Simulation summary

PrCo2Ge2 (space group I4/mmm) by r2SCAN → ΔH_f -0.53 eV/atom
LaTaON2 (space group Pna21) by r2SCAN → ΔH_f -2.24 eV/atom